Calculated properties

formula  symmetry  functional  remark  total Fermi surface area, summed over both spins [Å⁻²]  average Fermi velocity [×10⁵ m/s]  Fermi-level DOS per atom [states/(eV atom)]
tetragonal Mo5Si3  I4/mcm  TASK  not checked against measurements  19.0  4.10  0.450
Ge2Ni3Sr  P63/mmc  HSE06 hybrid DFT  not checked against measurements; this method has a lower state, which isn't used  23.3  8.13  0.332
A15 GeMo3  Pm-3n  r2SCAN + SOC  not checked against measurements  32.0  6.40  0.477
BRe3  Cmcm  HSE06 hybrid DFT  not checked against measurements; the lattice has imaginary phonons at 295 K in one or more functionals  32.3  5.95  0.478